DFT results

r²SCAN+D3(BJ) run on trigonal TiPt2S2Se4 (P-3m1, no. 164), (0001)-plane biaxial strain: -2% finished: strain along the (0001) plane normal = 3.437 %